formula  space group  method  density [g cm⁻³]  cohesive energy [eV/atom]  electronic density of states at the Fermi level N(E$_F$) [per eV per atom]
TaGeSb  P4/nmm  r2SCAN  10.90  5.00  0.286